Calculated properties

gaseous BH3(NMe3), name: trihydrido(trimethylamine)boron by G0W0@ωB97X-D3(BJ)//ωB97X-D3(BJ) (remark: not checked against measurements) → ionisation energy of occupied level 9, counted from the highest, degenerate levels grouped 21.1 eV, ionisation energy of occupied level 10, counted from the highest, degenerate levels grouped 23.9 eV, ionisation energy of occupied level 11, counted from the highest, degenerate levels grouped 30.1 eV
Si-Si bond-breaking attack of OH⁻(aq) on the SiH₂(SiH₃)-SiH₃ cluster model of silicon, no further explicit waters, etchant at 1 mol/L, associative path by ωB97M-V/C-PCM//B3LYP-D4 (remark: this method missed its lab check; the change with temperature is unreliable; with so few waters the barrier may be far off) → log₁₀(k_TST/s⁻¹) per bond (80 °C, [etchant] = 1 M) 8.7